[HSE12+SOC] Pb3CdS4 (space group Imm2), (100) surface, 6.1 Å film: conduction band minimum below the vacuum level = 4.2 eV
[DFT-PBEsol] Ta2NbNi3Al6 (space group Cm), neutral Ta vacancy (next to 7 Al, 5 Ni and 2 Ta), 36-atom cell, from the pure elements: formation energy = 1.6 eV
[DFT-r2SCAN] Bi2Sb2Te3Se3, sheet (remark: doubtful): IP = 5.4 eV
[DFT-r2SCAN] Ta2Nb4Si5 (space group #15), neutral Si vacancy (V_Si) (next to 5 Nb, 3 Si and 2 Ta), simulation box of 44 atoms: average nearest-neighbor outward relaxation at the defect site = -0.027 Å, greatest distance moved by any host atom = 0.192 Å
[B1WC] Cd2Si2P3As (space group #5): calculated largest energy gap near the Fermi level = 1.996 eV, calculated HOMO-LUMO gap = 1.996 eV
[DFT-HSE06] PtNi2B (space group #63), neutral Ni vacancy (V_Ni), 24-atom cell, μ_i = μ_i(pure element) (remark: doubtful: it includes the strain energy of another functional's geometry): formation energy = 1.1 eV
[DFT-HSE06] TaNb2CrN2 (100) (space group #129), thickness t = 6.1 Å: calculated VBM–CBM gap = 0.0 eV
[DFT-HSE06] Na2H4AlO4Cl (space group P4/nmm), neutral Na vacancy, 48-atom cell: calculated largest energy gap near the Fermi level = 5.929 eV, calculated HOMO-LUMO gap = 0.034 eV, total spin moment m_s of the cell = 1 Bohr magnetons, highest spin moment of any atom = 0.152 Bohr magnetons